Formula; Symmetry; System; Method; Result
CuGe2As3; Cc; partner: Zn(0001), face: (0 1 0); r²SCAN+rVV10; "adhesion energy per unit area on Zn(0001) calculated with r2SCAN+rVV10 1.01 J/m²; ratio of work of adhesion to work of cohesion for the interface with Zn(0001) (DFT, r2SCAN+rVV10) 0.845; γ_int with Zn(0001) (r²SCAN+rVV10) 0.46 J/m²"
CdGa2SnAs4; I-4; partner: Zn(0001); r²SCAN+rVV10; "adhesion energy per unit area on Zn(0001) calculated with r2SCAN+rVV10 0.72 J/m²; ratio of work of adhesion to work of cohesion for the interface with Zn(0001) (DFT, r2SCAN+rVV10) 0.603; γ_int with Zn(0001) (r²SCAN+rVV10) 0.70 J/m²"
Cu2GeTe3; Imm2; -; r²SCAN+rVV10; adhesion energy per unit area on Zn(0001) calculated with r2SCAN+rVV10 1.17 J/m²
ZrCuSiAs; P4/nmm; partner: Zn(0001), face: (1 1 0); r²SCAN+rVV10; adhesion energy per unit area on Zn(0001) calculated with r2SCAN+rVV10 1.96 J/m²
Ag7Sn; Fm-3m; -; r²SCAN+rVV10; "adhesion energy per unit area on Zn(0001) calculated with r2SCAN+rVV10 1.78 J/m²; ratio of work of adhesion to work of cohesion for the interface with Zn(0001) (DFT, r2SCAN+rVV10) 1.498"
MAX-phase Ti2GaC; -; -; r²SCAN+rVV10; "adhesion energy per unit area on Zn(0001) calculated with r2SCAN+rVV10 3.36 J/m²; ratio of work of adhesion to work of cohesion for the interface with Zn(0001) (DFT, r2SCAN+rVV10) 2.822"
Nb4AlC3; P63/mmc; -; r²SCAN+rVV10; adhesion energy per unit area on Zn(0001) calculated with r2SCAN+rVV10 3.41 J/m²
MAX-phase Nb2GaC; -; -; r²SCAN+rVV10; adhesion energy per unit area on Zn(0001) calculated with r2SCAN+rVV10 3.54 J/m²
Ni3Sn-type ZrNi3; -; -; r²SCAN+rVV10; "adhesion energy per unit area on Zn(0001) calculated with r2SCAN+rVV10 3.01 J/m²; γ_int with Zn(0001) (r²SCAN+rVV10) 0.06 J/m²; ratio of work of adhesion to work of cohesion for the interface with Zn(0001) (DFT, r2SCAN+rVV10) 2.53"